Calculated properties

| Crystal | System | Functional | Remark | Result |
|---|---|---|---|---|
| free-standing (101) slab of polar orthorhombic (Pca21) ZrO2 with 12 cation layers | polar axis [001], adsorbed species: OH⁻ (positive face) and H⁺ (negative face), 1 each per 37 Å² | r²SCAN+rVV10 | not checked against measurements | average cation Bader charge in cation layer 7 (counted from the positive polar surface) 2.68 e; average cation Bader charge in cation layer 8 (counted from the positive polar surface) 2.68 e; average cation Bader charge in cation layer 9 (counted from the positive polar surface) 2.68 e; average cation Bader charge in cation layer 10 (counted from the positive polar surface) 2.68 e; average cation Bader charge in cation layer 11 (counted from the positive polar surface) 2.68 e; average cation Bader charge in cation layer 12 (counted from the positive polar surface) 2.61 e |
| a free-standing (111) film of 8 cation layers cut from polar orthorhombic (Pca21) HfO2 | polar axis c, in-plane lattice relaxed, with areas as cut, bare | r²SCAN+rVV10 | not checked against measurements | average cation Bader charge in cation layer 7 (counted from the positive polar surface) 2.66 e; average cation Bader charge in cation layer 8 (counted from the positive polar surface) 2.64 e |
| a free-standing (011) film of 8 cation layers cut from polar orthorhombic (Pca21) Hf0.5Zr0.5O2 | polar axis c, Hf and Zr in alternate planes, with 2 × (O replaced by 2 F) on each face per 37 Å² cell | r²SCAN+rVV10 | not checked against measurements | average cation Bader charge in cation layer 7 (counted from the positive polar surface) 2.69 e; average cation Bader charge in cation layer 8 (counted from the positive polar surface) 2.71 e |